Calculated properties

Within PBEsol, a (111) slab of Sc₄Zn (C2/m) is found to have a surface energy γ of 1.3 J m⁻².
A (111) slab of Sc₂NiAs (Amm2) (spin polarization neglected) was studied in r²SCAN+rVV10, where its surface energy γ equals 1.4 J m⁻².
A (213̄0) slab of Hf₆RuSb₂ (P6̄2m) was studied in r2SCAN, where its surface energy γ equals 1.7 J m⁻².
The (100) surface of Ba2SrWO6 (C2/m) was studied in r2SCAN, where its surface energy γ equals 0.9 J m⁻².
Within PBEsol, a (303̄1) slab of D019 Ti₃Ga (P6₃/mmc) is found to have a surface energy γ of 2.1 J m⁻².
Within r²SCAN+rVV10, a (112̄0) slab of RbAuTe (P6₃/mmc) is found to have a surface energy γ of 0.3 J m⁻².
The (301) surface of Na2CdSnS4 (I-4) was studied in r2SCAN, where its surface energy γ equals 0.4 J m⁻².
Within r²SCAN+rVV10, the (0001) surface of CaSn2P2 (P63/mmc) is found to have a surface energy γ of 0.1 J m⁻².
A (310) slab of Nb₃Rh₇ (C2/m) was studied in r2SCAN, where its surface energy γ equals 2.6 J m⁻².
Within PBEsol, a (0001) slab of LaPd₅ (P6/mmm) is found to have a surface energy γ of 1.6 J m⁻².
A (001) slab of SrZnB₂O₅ (C2) was studied in r2SCAN (remark: may be polar), where its surface energy γ equals 1.5 J m⁻².
A (010) slab of Mg₃NiRh₂ (Cmmm) (spin polarization neglected) was studied in PBEsol, where its surface energy γ equals 1.6 J m⁻².
A (112̄1) slab of ErFe₄B (P6/mmm) was studied in r2SCAN, where its surface energy γ equals 2.4 J m⁻².
Within r²SCAN+rVV10, a (010) slab of Na₂PdSe₂ (Cmc2₁) is found to have a surface energy γ of 0.6 J m⁻².
Within r2SCAN, a (111) slab of FeCo (Fd3̄m) is found to have a surface energy γ of 2.6 J m⁻².
A (012) slab of CaCu₁₀Zn₂ (Fmmm) was studied in r2SCAN, where its surface energy γ equals 1.4 J m⁻².
Within r²SCAN+rVV10, a (211) slab of Sc₃AuO (Imma) is found to have a surface energy γ of 1.9 J m⁻².
A (211) slab of pyrochlore Y₂Mn₂O₇ was studied in r2SCAN, where its surface energy γ equals 1.9 J m⁻².
A (100) slab of CaNd₆Se₈ (Fm3̄m) was studied in r2SCAN, where its surface energy γ equals 0.5 J m⁻².
A (0001) slab of Hf₂TiN (P6₃/mmc) was studied in r2SCAN, where its surface energy γ equals 2.2 J m⁻².
Within r2SCAN, a (011̄2) slab of Ca₅Nb₄O₁₅ (P3̄c1) is found to have a surface energy γ of 1.1 J m⁻².
A (210) slab of Ag₄CdIn (F4̄3m) was studied in r2SCAN (remark: perhaps lowered by a distortion), where its surface energy γ equals 0.7 J m⁻².
A (110) slab of V₃Zn (Pm3̄n) was studied in PBEsol, where its surface energy γ equals 2.6 J m⁻².
Within r2SCAN, a (110) slab of CdIn₂GeN₄ (Pmn2₁) is found to have a surface energy γ of 1.4 J m⁻².